LiZnBO3 (space group P-1, No. 2); PBE0; calculated widest gap near the Fermi level 6.287 eV; calculated gap between filled and empty levels 6.287 eV
zirconium nickel silicide (ZrNiSi) (space group Pnma, No. 62), neutral Ni self-interstitial, 24-atom host supercell; r2SCAN+rVV10 (remark: doubtful: the average over energy may be far from the value at the Fermi level itself, and can even change the other way); density of states within about 0.4 eV of the Fermi level 0.480 states/eV per atom